Calculated properties

## cleavage of HCOOH* into HCOO* and H* on the (0001) face of ruthenium predosed with 1.3 chd per square nanometre, 1.59 nm² cell, chd: 1,3-cyclohexadiene
optB88-vdW//rev-vdW-DF2 results
remark: the same calculation in rev-vdW-DF2 missed its lab check on clean surfaces' barriers; the search may have missed a lower arrangement of the layer
energy barrier for the surface reaction from the adsorbed initial state: 0.18 eV
reverse barrier referenced to the products adsorbed separately: 1.32 eV